Computed values

Crystal	Case	Theory	Bader atomic charge q(Ir) in the electronic ground state [e]	Atoms-in-molecules (AIM) charge on Ir with the core vacancy present and its charge counted [e]
Ir(111) with one fcc-bound O atom per four top-layer Ir atoms (2×2 periodicity)	surface Ir atom (bonded to 9 Ir, and to N of the adsorbate; 1.0 Å below the adsorbate-free surface's top heavy atom) beside intact adsorbed NO, 0.98 nm⁻² coverage	r2SCAN on r2SCAN+rVV10 geometries	0.28	0.09